Computed values

## zinc-blende GaP (F-43m), Mg on Ga's site next to O on P's site, charge -2, Cs symmetry
PBEsol at r²SCAN's lattice results
average distance between the defect O and its 2 neighbouring Ga atoms in a supercell of 64 lattice sites sampled at a single k-point: 1.911 Å
Mg-O bond distance at the defect in the 64-site cell with one k-point: 2.004 Å